Calculated properties

[r2SCAN + T-matrix and Boltzmann transport] beta-Ga2O3 (space group C2/m), Pd on Ga's site, octahedral Ga site, charge +1, no free-carrier scattering, 1e20 defects/cm³ (remark: this method missed its lab check on dopants that give free carriers; the defect's scattering is probably a little low): average phonon-defect scattering rate at 1.5 THz = 0.66 ns⁻¹, average phonon-defect scattering rate at 2 THz = 2.5 ns⁻¹, average phonon-defect scattering rate at 3 THz = 9.4 ns⁻¹, average phonon-defect scattering rate at 4 THz = 29 ns⁻¹, average phonon-defect scattering rate at 6 THz = 39 ns⁻¹